Calculated properties

ordered Mg$_{0.5}$Cd$_{0.5}$Al$_{2}$O$_{4}$ (No. 216); PBEsol; volume 10 Å³/atom
Mg$_{2}$CdZnSO$_{3}$ (No. 6); PBEsol; volume 15 Å³/atom